Calculated properties

compound	space group	system	functional	remark	result
gas-phase dissociation As(OEt)2⁻ → As(OEt) + OEt⁻	-	-	ωB97M-V//ωB97X-D3(BJ)	not checked against measurements	reaction energy for dissociation at 0 K 2.42 eV
molybdenum (Mo)	Im-3m	atomic F adsorbate on the (110)-oriented surface, unreconstructed vicinal (5 4 -1) face with terraces 11.5 Å across, ledges along [1-11] decorated with one F per 8.1 Å, each binding to 2 Mo of the edge row	RPBE on rescaled PBEsol geometries	not checked against measurements	relative energy ΔE with respect to the most favorable terrace site -0.70 eV